Computed values

According to PBEsol, Si: the Si(001) surface with 4 Cl added and 2 Si removed, structure d3fc9b has an E_rel (start = 0) of 0.10 eV.